Simulation summary

Calculations on a Zn substitutional on Si in NiSi (#62) with r2SCAN (remark: not checked against measurements) yield a ΔEf relative to the most stable Zn site (Ni-rich limit set by E_f = 0 for a native defect) of 0.00 eV, a ΔEf relative to the most stable Zn site (Si-rich limit set by E_f = 0 for a native defect) of 1.10 eV and a formation energy above that of the most favorable Zn site, for chemical potentials at the middle of their allowed range of 0.00 eV.